First-principles data

Compound & System & Theory & Remark & Elastic stiffness constant C$_{44}$ [GPa] & Elastic stiffness constant C$_{55}$ [GPa] & Elastic stiffness constant C$_{66}$ [GPa] \\
\hline
polar orthorhombic (Pca21) Hf0.5Zr0.5O2 with Mg on 3.12% of the cation sites and compensating vacancies on 1.56% of the O sites & (111) film at -1% biaxial strain, one quasi-random Zr16Hf15MgO63 cell, single domain, axis 1 the long one and 3 along the polarization as counted from fluorite & r²SCAN & not checked against measurements & 86 & 84 & 122 \\
Ni-doped polar orthorhombic HfO$_{2}$ (Pca2₁) with Ni on 6.25% of cation sites and charge-compensating vacancies on 3.12% of O sites & fully relaxed, one Hf$_{30}$Ni$_{2}$O$_{62}$ special quasirandom structure (SQS), single-domain, x_1 along the long axis and x_3 along P, with P referenced to fluorite & r²SCAN & not checked against measurements & 82 & 79 & 109 \\
polar orthorhombic (Pca21) HfO2 with Mn on 3.12% of the cation sites and compensating vacancies on 1.56% of the O sites & stress-free, one quasi-random Hf31MnO63 cell, single domain, axis 1 the long one and 3 along the polarization as counted from fluorite & PBEsol & not checked against measurements & 84 & 84 & 122 \\
polar orthorhombic (Pca21) ZrO2 with N on 3.12% of the anion sites and compensating vacancies on 1.56% of the O sites & (001) film at 0% biaxial strain, Zr32O61N2 cell, single domain, axis 1 the long one and 3 along the polarization as counted from fluorite & LDA & not checked against measurements & 81 & 87 & 119 \\
silicon-doped ZrO$_{2}$ in the polar Pca2_1 phase, Si on 6.25% of cation sites & (111) layer strained biaxially by 0%, random alloy modelled by a single Zr$_{30}$Si$_{2}$O$_{64}$ SQS, no domain walls, long axis as 1 and polarization direction as 3, fluorite taken as the nonpolar reference & r²SCAN & not checked against measurements; the polar phase is strongly distorted & 75 & 21 & 79 \\
noncentrosymmetric orthorhombic Pca2₁ polymorph of Hf$_{0.5}$Zr$_{0.5}$O$_{2}$ & (111) layer strained biaxially by +2%, random alloy modelled by a single Hf$_{16}$Zr$_{16}$O$_{64}$ SQS, no domain walls, long axis as 1 and polarization direction as 3, fluorite taken as the nonpolar reference & LDA & not checked against measurements & 85 & 81 & 122 \\
polar orthorhombic (Pca21) ZrO$_{2}$ with N on 3.12% of the anion sites and compensating vacancies on 1.56% of the O sites & 0 GPa, relaxed Zr$_{32}$O$_{61}$N$_{2}$ supercell, single domain, 1-axis on the long axis, 3-axis on the polarization vector as defined from cubic fluorite & PBEsol & not checked against measurements & 77 & 79 & 111 \\
La- and Nb-codoped o-ZrO$_{2}$ (Pca2₁), La at 6.25% and Nb at 6.25% of the cation sublattice & (001) layer strained biaxially by -2%, random alloy modelled by a single Zr$_{28}$La$_{2}$Nb$_{2}$O$_{64}$ SQS, no domain walls, long axis as 1 and polarization direction as 3, fluorite taken as the nonpolar reference & r²SCAN & not checked against measurements & 82 & 85 & 129 \\
Mg-doped polar orthorhombic ZrO$_{2}$ (Pca2₁) with Mg on 6.25% of cation sites and charge-compensating vacancies on 3.12% of O sites & (001) layer strained biaxially by +2%, random alloy modelled by a single Zr$_{30}$Mg$_{2}$O$_{62}$ SQS, no domain walls, long axis as 1 and polarization direction as 3, fluorite taken as the nonpolar reference & r²SCAN & not checked against measurements; the polar phase is strongly distorted & 58 & 35 & 66 \\
Sr-doped polar orthorhombic Hf$_{0.5}$Zr$_{0.5}$O$_{2}$ (Pca2₁) with Sr on 3.12% of cation sites and charge-compensating vacancies on 1.56% of O sites & fully relaxed, one Zr$_{16}$Hf$_{15}$SrO$_{63}$ special quasirandom structure (SQS), single-domain, x_1 along the long axis and x_3 along P, with P referenced to fluorite & HSE06 & not checked against measurements & 90 & 79 & 115 \\
Al- and Ta-codoped o-Hf$_{0.5}$Zr$_{0.5}$O$_{2}$ (Pca2₁), Al at 6.25% and Ta at 6.25% of the cation sublattice & (001) layer strained biaxially by -2%, random alloy modelled by a single Hf$_{14}$Zr$_{14}$Al$_{2}$Ta$_{2}$O$_{64}$ SQS, no domain walls, long axis as 1 and polarization direction as 3, fluorite taken as the nonpolar reference & PBEsol & not checked against measurements & 84 & 88 & 106 \\
La- and Ta-codoped o-ZrO$_{2}$ (Pca2₁), La at 6.25% and Ta at 6.25% of the cation sublattice & (001) layer strained biaxially by -2%, random alloy modelled by a single Zr$_{28}$La$_{2}$Ta$_{2}$O$_{64}$ SQS, no domain walls, long axis as 1 and polarization direction as 3, fluorite taken as the nonpolar reference & r2SCAN+rVV10 & not checked against measurements & 85 & 92 & 135 \\
Y- and Ta-codoped o-HfO$_{2}$ (Pca2₁), Y at 6.25% and Ta at 6.25% of the cation sublattice & (001) layer strained biaxially by -2%, random alloy modelled by a single Hf$_{28}$Y$_{2}$Ta$_{2}$O$_{64}$ SQS, no domain walls, long axis as 1 and polarization direction as 3, fluorite taken as the nonpolar reference & r²SCAN & not checked against measurements & 98 & 103 & 152 \\
tin-doped Hf$_{0.5}$Zr$_{0.5}$O$_{2}$ in the polar Pca2_1 phase, Sn on 6.25% of cation sites & (001) layer strained biaxially by +2%, random alloy modelled by a single Hf$_{15}$Zr$_{15}$Sn$_{2}$O$_{64}$ SQS, no domain walls, long axis as 1 and polarization direction as 3, fluorite taken as the nonpolar reference & LDA & not checked against measurements & 85 & 74 & 111 \\
polar orthorhombic (Pca21) ZrO2 with Ti on 6.25% of the cation sites & (001) film at -2% biaxial strain, one quasi-random Zr30Ti2O64 cell, single domain, axis 1 the long one and 3 along the polarization as counted from fluorite & PBEsol & not checked against measurements & 82 & 92 & 137 \\
Pca2₁ HfO$_{2}$ with 6.25% Y on cation sites and 3.12% F on anion sites & fully relaxed, one Hf$_{30}$Y$_{2}$O$_{62}$F$_{2}$ special quasirandom structure (SQS), single-domain, x_1 along the long axis and x_3 along P, with P referenced to fluorite & LDA & not checked against measurements & 93 & 96 & 135 \\